Calculations on YRe2SiC (Cmcm) (+1.5% uniaxial strain along [100]) with PBEsol yield a calculated energy gap of 0.00 eV.

Calculations on NaAg4Bi2 (R-3m) with r²SCAN+rVV10 yield a calculated energy gap of 0.00 eV.

Calculations on monoclinic ordered PtGe0.5Si0.5 (No. 11) (constrained to the Ni2GeSi lattice) with PBEsol yield a calculated energy gap of 0.00 eV.

Calculations on tetragonal Bi (No. 129) with PBE yield a calculated energy gap of 0.00 eV. Measurements on Bi (phase not stated) find a band gap of 0.8 eV (monolayer, planar honeycomb bonded to SiC(0001), topologically nontrivial gap).